Simulation summary

PBE+D3(BJ) predicts that MgCdZn4O6 (R3) (remark: doubtful: it includes the strain energy of another functional's geometry) has an energy of mixing from MgZn2O3 and CdZn2O3 in the R3 structure of 0.848 meV/atom.